[r2SCAN+rVV10] Cs2CdGeTe4 [I-42m]: density = 5.28 g/cm³, cohesive energy = 2.88 eV/atom
[r²SCAN] KCdAs3O6 [R3]: energy of formation = -1.3 eV/atom
[HSE] ZrNiGe [Pnma]: calculated band gap = 0.0 eV
[r²SCAN] Y3Be2Si4 [P-62m]: share of sunlight that a flat surface absorbs = 49 %, plasmonic quality −ε1/ε2 at 633 nm = 0.00, reflectance at 633 nm = 54 %, transmittance of daylight through a film 10 nm thick = 17 %, contrast of the reflectance between polarisations at 633 nm = 5 points, ratio of the second-greatest to the greatest of the three principal plasma energies = 1
[r²SCAN] LaCd2SbO6 [Pc]: hole mass in the heaviest direction = 8.59 mₑ, holes' distance to the next band at their edge = 0.10 eV, electrons' least distance to the next band, among the states near their edge = 2.65 eV, holes' least distance to the next band, among the states near their edge = 0.00 eV, distance from the electrons' edge to the other spin's = 0.00 eV, distance from the holes' edge to the other spin's = 0.00 eV
[r2SCAN with independent particles and HSE06's gap, where absorption reaches 1 per μm] NaCa4Nb3S12 [P21/c], gap: HSE06, wavelength: 589, thickness: 500: photon energy at which absorption reaches 1 per μm = 3.11 eV
[r2SCAN+rVV10] Ti2CBr2 [P-3m1]: least plasma energy over polarisations = 0.25 eV, share of sunlight that a flat surface absorbs = 60 %, plasmonic quality −ε1/ε2 at 633 nm = 0.00, reflectance at 633 nm = 30 %, contrast of the reflectance between polarisations at 633 nm = 20 points
[HSE] Li3RhH4 [Cmcm]: calculated band gap = 1.0 eV
[r2SCAN+rVV10] Si3Cl4F4 [Cc]: net moment = 0.0 μB/atom
[r²SCAN] CaPd2Au [P4/mmm]: calculated band gap = 0.0 eV
[r2SCAN+rVV10] KCaIBr2 [Cmcm]: volume = 34 Å³/atom
[r2SCAN+rVV10] Li2CuAs [Cmcm]: density = 4.07 g/cm³, energy above competing phases = 24 meV/atom, cohesive energy = 3.16 eV/atom, states at Fermi level = 0.01 per eV per atom
[GGA-PBEsol] Sc3AlB [Pm-3m]: density = 2.94 g/cm³, states at Fermi level = 1.23 per eV per atom
[r²SCAN] NbRu2Zn [Fm-3m]: energy of formation = -0.3 eV/atom
[r2SCAN, fully quasi-harmonic] rock-salt NbC [Fm-3m]: mean linear thermal expansion at 300 K in the full quasi-harmonic approximation by r2SCAN = 6.7 10⁻⁶/K; vs lab value: linear thermal expansion coefficient 6.6 10⁻⁶/K (298 K)
[r2SCAN+rVV10] K2Pb2O3 [I213]: lowest optical vibration = 57 cm⁻¹, highest vibration at Γ, with the longitudinal shift = 622 cm⁻¹, frequency of K in step with its own copies = 142 cm⁻¹
[PBEsol, for the best-conducting or the mean polarisation] WCrCo2B2 [Pmn21], wavelength: 450, thickness: 10 (remark: above a zero of ε1 at 0.62 eV that is too damped to count): energy of the lowest plasmon for the best-conducting or the mean polarisation = 23.78 eV
[r2SCAN, averaged at 300 K] Ba3SeS2 [P-3m1]: mean hole mass = 1.14 mₑ
[r²SCAN] Na2Pb2Te3 [R-3m]: net moment = 0.0 μB/atom
[r²SCAN] CsRh2Bi2 [I4/mmm]: root-mean-square Fermi velocity = 5.68 10⁵ m/s, ratio of the middle to the lowest plasma frequency = 1.8
[r2SCAN+U+rVV10] AuCrO2 [P63/mmc]: density = 9.78 g/cm³
[r2SCAN+rVV10] palladium diarsenide (PdAs2) [Pa-3]: density = 7.86 g/cm³, energy above competing phases = -113 meV/atom, cohesive energy = 3.88 eV/atom, states at Fermi level = 0.14 per eV per atom; vs lab value: density 7.93 g/cm³ (pyrite, single crystal, calculated from the measured unit cell)
[r2SCAN+D4] CuI3 [R-3m]: net moment = 0.0 μB/atom
[r2SCAN+rVV10] ThSn2 [Cmcm]: share of sunlight that a flat surface absorbs = 41 %, plasmonic quality −ε1/ε2 at 633 nm = 0.03, reflectance at 633 nm = 56 %, transmittance of daylight through a film 10 nm thick = 23 %, contrast of the reflectance between polarisations at 633 nm = 2 points
[r2SCAN+rVV10] Hg2AuSbF6 [P-31m]: density = 9.03 g/cm³, energy above competing phases = 42 meV/atom, cohesive energy = 3.14 eV/atom, states at Fermi level = 0.07 per eV per atom
[Boltzmann equation in PET-MAD, on a structure that the potential relaxed and DFT didn't] Rb2LiCl3 [Pnma], temperature: 300: mean lattice thermal conductivity at 300 K by the Boltzmann equation in a learned potential = 0.68 W/(m K), lattice thermal conductivity in its best direction at 300 K by the Boltzmann equation in a learned potential = 0.85 W/(m K), lattice thermal conductivity in its worst direction at 300 K by the Boltzmann equation in a learned potential = 0.54 W/(m K), ratio of the best direction's lattice thermal conductivity to the worst's at 300 K by the Boltzmann equation in a learned potential = 1.57, mean lattice thermal conductivity with one isotope of each element at 300 K by the Boltzmann equation in a learned potential = 0.69 W/(m K), mean width of the phonons, as a share of their frequency, at 300 K by the Boltzmann equation in a learned potential = 5.2 %
[r²SCAN] ordered MgIn0.5Ga0.5 [P4/mmm]: net moment = 0.0 μB/atom
[r²SCAN] Li8BaCd [R-3m]: density = 2.00 g/cm³, energy above competing phases = 45 meV/atom, cohesive energy = 1.60 eV/atom, states at Fermi level = 0.60 per eV per atom
[r²SCAN] anti-Ruddlesden–Popper Ca4As2O: electronic permittivity = 6.93, lowest optical vibration at Γ = 107 cm⁻¹, highest vibration at Γ, with the longitudinal shift = 471 cm⁻¹, mean frequency of the polar vibrations = 123 cm⁻¹
[r²SCAN] MgHfIr2 [P4/mmm]: energy of formation = -0.9 eV/atom
[r2SCAN+rVV10] Na2CuSbBr6 [R3]: density = 4.06 g/cm³, energy above competing phases = 31 meV/atom, cohesive energy = 2.83 eV/atom
[isotropic Eliashberg theory in PBEsol] Sc2MgTl [Fm-3m]: superconducting temperature by isotropic Eliashberg theory = 0.0 K